HSE06+D3 predicts that 1T-PtS₂ (+1.12% shear strain between [1-100] and [0001]) has a mean nearest-neighbour (NN) spacing of 2.370 angstrom, a minimum distance from S to its nearest neighbors of 2.370 angstrom and a distance from S to its farthest first-shell neighbor of 2.371 angstrom.

HSE03 gives ZnCd3SSe2Te (Cm) (+3% uniaxial strain along [010]) a lowest zone-center optical phonon frequency (negative if imaginary) of 36.58 1/cm.